BEEF-vdW predicts that a neutral H interstitial in CaPt4Ag [F-43m] (24-atom cell) has an electronic density of states near the Fermi level (within about 0.4 eV) of 0.530 states/eV per atom.
optPBE-vdW gives Mg₈Pd₁₉AuP₈ [No. 139] an electronic density of states near the Fermi level (within about 0.4 eV) of 0.234 states/eV per atom.
r²SCAN+SOC gives Bi_S in PtRh₂S₄ [No. 141] (on 1 of 16 sublattice sites) an electronic density of states near the Fermi level (within about 0.4 eV) of 0.481 states/eV per atom.
HISS predicts that neutral Oᵢ in PtPd₃Al₃Ge [No. 146] (calculated in a cell of 32 atoms) has an electronic density of states near the Fermi level (within about 0.4 eV) of 0.138 states/eV per atom.
r²SCAN+rVV10 predicts that Sr substituting for Ti in Heusler TiCo2Al [Fm-3m] (1 in 8) has an electronic density of states near the Fermi level (within about 0.4 eV) of 0.400 states/eV per atom, a near-EF spin polarization of 68.79 %, a total magnetization of the cell of 6.003 μB and a highest spin moment of any atom of 0.724 μB.
r²SCAN+SOC gives Cd_Zn (site 1 of 2) in zinc [No. 166] (dopant: Cd, 16.7%) an electronic density of states near the Fermi level (within about 0.4 eV) of 0.250 states/eV per atom.
MS-PBEl predicts that neutral V_Pd in CrPdAu₂ [No. 123] (calculated in a cell of 32 atoms) has an electronic density of states near the Fermi level (within about 0.4 eV) of 0.613 states/eV per atom, a near-EF spin polarization of 76.24 %, a total magnetization of the cell of 33.49 μB and a highest spin moment of any atom of 3.717 μB.
HSEsol predicts that neutral V_Ti in MgTiGa₂ [No. 123] (calculated in a cell of 32 atoms) has an electronic density of states near the Fermi level (within about 0.4 eV) of 0.328 states/eV per atom.
rev-vdW-DF2 predicts that Mo_Zr (next to 2 In and 10 Zr) in Zr₅In [No. 189] (on 1 of 30 sublattice sites) has an electronic density of states near the Fermi level (within about 0.4 eV) of 1.065 states/eV per atom.
rMGGAC gives Y₃O [No. 182] an electronic density of states near the Fermi level (within about 0.4 eV) of 1.117 states/eV per atom.
BEEF-vdW predicts that W_Sc (5-fold site) in Sc₂Te [No. 139] (on 1 of 20 sublattice sites) has an electronic density of states near the Fermi level (within about 0.4 eV) of 0.981 states/eV per atom.
optPBE-vdW gives L12 Ni3Ge [Pm-3m] an electronic density of states near the Fermi level (within about 0.4 eV) of 0.688 states/eV per atom.
PBEsol predicts that Co_Cr in CaCr₂B₆ [No. 71] (on 1 of 6 sublattice sites) (remark: doubtful: the average over energy may be far from the value at the Fermi level itself, and can even change the other way) has an electronic density of states near the Fermi level (within about 0.4 eV) of 0.427 states/eV per atom.
r²SCAN gives Co₈CuIrAl₁₀ [No. 10] an electronic density of states near the Fermi level (within about 0.4 eV) of 0.411 states/eV per atom and a ΔE_mix vs. R-3m Co₄CuAl₅ and R-3m Co₄IrAl₅ of -2.689 meV atom⁻¹.
HISS gives Sr3Cu2Fe2As4 [P-3m1] an electronic density of states near the Fermi level (within about 0.4 eV) of 0.132 states/eV per atom, a near-EF spin polarization of -30.23 % and a highest spin moment of any atom of 3.535 μB.
HSE06 predicts that neutral Sc_As in SrScAs [No. 129] (calculated in a cell of 48 atoms) has an electronic density of states near the Fermi level (within about 0.4 eV) of 0.636 states/eV per atom.
HSE03 predicts that LiCu₂Ag₂Zn₄ [No. 71] has an electronic density of states near the Fermi level (within about 0.4 eV) of 0.234 states/eV per atom and a ΔE_mix vs. I4/mmm LiAg₄Zn₄ and I4/mmm LiCu₄Zn₄ of 20.39 meV atom⁻¹.
PBEsol gives a neutral Fe-on-Nb antisite in a sheet of FeNb2S6 (27-atom cell) an electronic density of states near the Fermi level (within about 0.4 eV) of 0.417 states/eV per atom, a near-EF spin polarization of -33.59 %, a total magnetization of the cell of 6.493 μB and a highest spin moment of any atom of 2.131 μB.
PBEsol gives As substituting for Se (site 1 of 3) in Sn5TeSe5 [P-1] (1 in 15) (remark: doubtful: this method may have relaxed the cell to another structure than the given one) an electronic density of states near the Fermi level (within about 0.4 eV) of 0.420 states/eV per atom.
v2-sregTM gives neutral V_Si (site 1 of 2) in W₃MoSi₂C₆ [No. 156] (calculated in a cell of 48 atoms) an electronic density of states near the Fermi level (within about 0.4 eV) of 0.432 states/eV per atom.
rVV10 gives ScHCl [No. 166] an electronic density of states near the Fermi level (within about 0.4 eV) of 0.281 states/eV per atom.
r²SCAN+rVV10 predicts that a neutral Al vacancy (site 2 of 3) in CoPtNi3Al3 [Pm] (24-atom cell) has an electronic density of states near the Fermi level (within about 0.4 eV) of 0.685 states/eV per atom.
optB88-vdW gives Zn_Ag (site 2 of 2) in Mg₄Ag₃Ga [No. 123] (on 1 of 12 sublattice sites) (remark: doubtful) an electronic density of states near the Fermi level (within about 0.4 eV) of 0.321 states/eV per atom.
HSE06 predicts that trinickel boride [No. 63] has an electronic density of states near the Fermi level (within about 0.4 eV) of 0.385 states/eV per atom.